DFT results

r2SCAN predicts that a neutral interstitial H atom (H_i) in SrSc2TiO6 [Pmn21] (40 atoms per supercell) has a net spin moment of the cell of 1 μB and a largest spin moment on one atom of 0.633 μB. r²SCAN+D3(BJ)-ATM gives a Hf dopant on a Bi site (Hf_Bi) in LaBiO4 [P21/c] (1-in-4 replacement) a net spin moment of the cell of 1 μB and a largest spin moment on one atom of 0.189 μB. PBEsol predicts that a neutral missing Se atom (V_Se) (4-fold site) in a sheet of YHSe2 (32 atoms per supercell) (remark: doubtful) has a net spin moment of the cell of 0.500 μB and a largest spin moment on one atom of 0.030 μB. RS-DDH gives a neutral missing Cs atom (V_Cs) in CsKS [P4/nmm] (24 atoms per supercell) a net spin moment of the cell of 1 μB and a largest spin moment on one atom of 0.186 μB. vdW-DF-cx predicts that a Nb dopant on a Mo site (Nb_Mo) in MoOCl4 [I4] (1-in-4 replacement) has a net spin moment of the cell of 0.970 μB and a largest spin moment on one atom of 0.131 μB. PBEsol+SOC predicts that V substituting for Ge in Ni2GeO4 [Fd-3m] (1 in 4) has a net spin moment of the cell of 14.98 μB, a largest spin moment on one atom of 1.505 μB and a largest orbital moment on one atom, in size of 0.141 μB. r²SCAN+D3(BJ)-ATM predicts that a Nb dopant on a Re site (Nb_Re) in SrReO3 [C2/m] (1-in-6 replacement) has a net spin moment of the cell of 2 μB and a largest spin moment on one atom of 0.645 μB. r2SCAN gives Ca substituting for Sc in LiSc2RuO6 [P21/c] (1 in 8) (remark: not the ground state) a net spin moment of the cell of 11 μB and a largest spin moment on one atom of 1.644 μB.